Computed values

At the level of a collision-limit estimate on ωB97M-V//PBE0-D3(BJ), the gas-phase reaction ZrCl3(OSiH3) → ZrCl2(OSiH3) + Cl (remark: not checked against measurements) shows a log10 k∞ (s⁻¹), upper bound, 200 °C of -35.8, a log10 k∞ (s⁻¹), upper bound, 300 °C of -26.5 and a log10 k∞ (s⁻¹), upper bound, 400 °C of -20.0.